{"compound": "amorphous NiSi", "system": "melt-quenched", "method": "PBEsol", "remark": "a learned potential made the glass", "electronic DOS N(εF) per atom [states/(eV atom)]": 0.34, "energy above the Pnma crystal [eV/atom]": 0.167}
{"compound": "NiSi2", "space_group": "Fm-3m", "system": "unsupported (111) film with a thickness of 1.24 nm, made, 12-atomic-layer slab, Si-terminated on both sides, unrelaxed spacing of 0.78 Å to the subsurface Ni layer, ordered H adlayer of 8 atoms/nm² on the top surface", "method": "RPBE on rescaled r²SCAN geometries", "density of states at the Fermi energy per conductor atom [states/(eV atom)]": 0.320}
{"compound": "RuAl", "space_group": "Pm-3m", "system": "antisite disorder, long-range order parameter 0.75, where 1 is ordered and 0 random", "method": "r²SCAN on PBEsol geometries", "remark": "run without spin, though such a defect may be magnetic", "g(EF), electronic density of states per atom at the Fermi level [states/(eV atom)]": 0.55, "excess energy per atom over the defect-free crystal [eV atom⁻¹]": 0.134}
{"compound": "Mo", "space_group": "Im-3m", "system": "randomly placed P atoms on Mo sites, 12.0 per 100 lattice sites", "method": "r²SCAN on PBEsol geometries", "g(EF), electronic density of states per atom at the Fermi level [states/(eV atom)]": 0.57}
{"compound": "NTa2", "space_group": "P-3m1", "system": "Ti randomly substituted for Ta, c = 12.1/100 per lattice site, or 18% relative to Ta sites only", "method": "r²SCAN on PBEsol geometries", "g(EF), electronic density of states per atom at the Fermi level [states/(eV atom)]": 0.42}
{"compound": "Rh", "space_group": "Fm-3m", "system": "free-standing 1.06 nm diameter [111] nanowire, 42 atoms per repeat", "method": "r2SCAN", "remark": "magnetic here, unlike the bulk, perhaps spuriously; functionals differ widely on its moments", "g(EF), electronic density of states per atom at the Fermi level [states/(eV atom)]": 1.12}
{"compound": "RhSi", "space_group": "Pnma", "system": "Si randomly substituted for Rh, c = 6.0/100 per lattice site, or 12% relative to Rh sites only", "method": "PBEsol", "remark": "a cell changed shape, which a film might not allow", "g(EF), electronic density of states per atom at the Fermi level [states/(eV atom)]": 0.25}
{"compound": "AlCo", "space_group": "Pm-3m", "system": "isolated [111] nanowire with a diameter of 0.42 nm, made, 6-atom Al3Co3 repeat unit", "method": "r²SCAN on rescaled PBEsol geometries", "g(EF), electronic density of states per atom at the Fermi level [states/(eV atom)]": 0.718}
{"compound": "Ir", "space_group": "Fm-3m", "system": "unsupported (100) film with a thickness of 3.08 nm, made, 16 ML thick", "method": "PBEsol + non-self-consistent spin-orbit coupling on rescaled r²SCAN geometries", "g(EF), electronic density of states per atom at the Fermi level [states/(eV atom)]": 0.980}
{"compound": "Al", "space_group": "Fm-3m", "system": "randomly placed interstitial H atoms, 2.9 per 100 lattice sites", "method": "r²SCAN on PBEsol geometries", "g(EF), electronic density of states per atom at the Fermi level [states/(eV atom)]": 0.38}
{"compound": "Al5Mo", "space_group": "R-3c", "system": "randomly located molybdenum vacancy defects (V_Mo), c = 6.2/100 per lattice site, or 38% relative to Mo sites only", "method": "PBEsol", "g(EF), electronic density of states per atom at the Fermi level [states/(eV atom)]": 0.33}
{"compound": "Mo2N", "space_group": "I41/amd", "system": "isolated [001] nanowire with a diameter of 0.48 nm, made, 12-atom Mo8N4 repeat unit", "method": "RPBE on rescaled r²SCAN geometries", "g(EF), electronic density of states per atom at the Fermi level [states/(eV atom)]": 0.738}
{"compound": "W", "space_group": "Im-3m", "system": "unsupported (100) film with a thickness of 0.63 nm, made, 4 ML thick", "method": "r2SCAN", "remark": "magnetic here, unlike the bulk, perhaps spuriously; functionals differ widely on its moments", "g(EF), electronic density of states per atom at the Fermi level [states/(eV atom)]": 0.820}
{"compound": "IrSi", "space_group": "Pnma", "system": "unsupported (100) film with a thickness of 0.83 nm, made, atomic layers: 9, termination: Si on Ir (both surfaces), as-cut outer layer spacing: 1.00 Å", "method": "PBEsol + non-self-consistent spin-orbit coupling on rescaled r²SCAN geometries", "g(EF), electronic density of states per atom at the Fermi level [states/(eV atom)]": 0.578}
{"compound": "AlIr", "space_group": "Pm-3m", "system": "isolated [111] nanowire with a diameter of 0.57 nm, made, 10-atom Al5Ir5 repeat unit", "method": "PBEsol on rescaled r²SCAN geometries", "Fermi-level density of states D(EF) after broadening (EF lying in the energy gap) [states/(eV atom)]": 0.505}
{"compound": "LiAl", "space_group": "Fd-3m", "system": "randomly placed Al vacancies, 6.2 per 100 lattice sites, or 12% of the Al sites", "method": "LDA on PBEsol geometries", "remark": "many defects may have changed form on relaxing", "g(EF), electronic density of states per atom at the Fermi level [states/(eV atom)]": 0.21}
{"compound": "AlNi", "space_group": "Pm-3m", "system": "Ni randomly substituted for Al, c = 2.8/100 per lattice site, or 6% relative to Al sites only", "method": "PBEsol", "g(EF), electronic density of states per atom at the Fermi level [states/(eV atom)]": 0.46}
{"compound": "CW", "space_group": "P-6m2", "system": "unsupported (11-20) film with a thickness of 0.44 nm, made, 3 ML thick", "method": "PBEsol on rescaled r²SCAN geometries", "remark": "functionals differ widely on its moments", "g(EF), electronic density of states per atom at the Fermi level [states/(eV atom)]": 0.867}
{"compound": "Al3V", "space_group": "I4/mmm", "system": "atomic site-swapping disorder, D0₂₂ structure, long-range order parameter S = 0.00, with 1 for perfect order and 0 for a random alloy", "method": "LDA on PBEsol geometries", "remark": "run without spin, though such a defect may be magnetic; a cell changed shape, which a film might not allow", "g(EF), electronic density of states per atom at the Fermi level [states/(eV atom)]": 0.62, "excess energy per atom over the defect-free crystal [eV atom⁻¹]": 0.197}
{"compound": "CuAl2", "space_group": "I4/mcm", "system": "randomly placed interstitial H atoms, 6.2 per 100 lattice sites", "method": "r²SCAN on PBEsol geometries", "g(EF), electronic density of states per atom at the Fermi level [states/(eV atom)]": 0.28}
{"compound": "Cu", "space_group": "Fm-3m", "system": "unsupported (111) film with a thickness of 1.45 nm, made, 7 ML thick", "method": "RPBE on rescaled r²SCAN geometries", "g(EF), electronic density of states per atom at the Fermi level [states/(eV atom)]": 0.333}
{"compound": "Pd2Si", "space_group": "P-62m", "system": "Si randomly substituted for Pd, c = 3.2/100 per lattice site, or 5% relative to Pd sites only", "method": "LDA on PBEsol geometries", "remark": "a cell changed shape, which a film might not allow", "g(EF), electronic density of states per atom at the Fermi level [states/(eV atom)]": 0.19}
{"compound": "Si3W5", "space_group": "I4/mcm", "system": "W randomly substituted for Si, c = 6.2/100 per lattice site, or 17% relative to Si sites only", "method": "LDA on PBEsol geometries", "g(EF), electronic density of states per atom at the Fermi level [states/(eV atom)]": 0.59}
{"compound": "CoSi2", "space_group": "Fm-3m", "system": "randomly distributed H interstitials, 12.1 defects per 100 lattice sites", "method": "r²SCAN on PBEsol geometries", "remark": "not fully relaxed", "g(EF), electronic density of states per atom at the Fermi level [states/(eV atom)]": 0.22}
{"compound": "HfN", "space_group": "Fm-3m", "system": "randomly placed C atoms on N sites, 12.0 per 100 lattice sites, or 24% of the N sites", "method": "LDA on PBEsol geometries", "g(EF), electronic density of states per atom at the Fermi level [states/(eV atom)]": 0.27}
{"compound": "Ti", "space_group": "P63/mmc", "system": "P randomly substituted for Ti, 12.0 defects per 100 lattice sites", "method": "LDA on PBEsol geometries", "remark": "the lattice partly rebuilt itself on relaxing; a cell changed shape, which a film might not allow", "g(EF), electronic density of states per atom at the Fermi level [states/(eV atom)]": 1.2}
{"compound": "MoSi2", "space_group": "I4/mmm", "system": "free-standing 0.8 nm diameter [100] nanowire, 12 atoms per repeat, as Mo4Si8", "method": "r2SCAN", "remark": "another spin state competes", "g(EF), electronic density of states per atom at the Fermi level [states/(eV atom)]": 0.622}
{"compound": "Al3Ti", "space_group": "I4/mmm", "system": "unsupported (112) film with a thickness of 0.46 nm, made, D022 structure, 2 atomic layers", "method": "RPBE on rescaled r²SCAN geometries", "remark": "functionals differ widely on its moments", "g(EF), electronic density of states per atom at the Fermi level [states/(eV atom)]": 0.356}
{"compound": "AlOs", "space_group": "Pm-3m", "system": "atomic site-swapping disorder, degree of long-range order η = 0.00, 1 for perfect order, 0 for a random alloy", "method": "r²SCAN on PBEsol geometries", "remark": "run without spin, though such a defect may be magnetic; the lattice partly rebuilt itself on relaxing; a cell changed shape, which a film might not allow", "g(EF), electronic density of states per atom at the Fermi level [states/(eV atom)]": 0.55, "excess energy per atom over the defect-free crystal [eV atom⁻¹]": 0.271}
{"compound": "TaN", "space_group": "Fm-3m", "system": "randomly placed H atoms on N sites, 12.0 per 100 lattice sites, or 24% of the N sites", "method": "PBEsol", "remark": "the perfect host distorts too", "g(EF), electronic density of states per atom at the Fermi level [states/(eV atom)]": 0.29}
{"compound": "Si2W", "space_group": "I4/mmm", "system": "randomly distributed N interstitials, 12.2 defects per 100 lattice sites", "method": "PBEsol", "remark": "a cell changed shape, which a film might not allow", "g(EF), electronic density of states per atom at the Fermi level [states/(eV atom)]": 0.22}
{"compound": "AlMo3", "space_group": "Pm-3n", "system": "unsupported (100) film with a thickness of 0.43 nm, made, 3 atomic layers thick, with two Al/Mo-terminated surfaces", "method": "PBEsol on rescaled r²SCAN geometries", "remark": "functionals differ widely on its moments", "g(EF), electronic density of states per atom at the Fermi level [states/(eV atom)]": 1.33}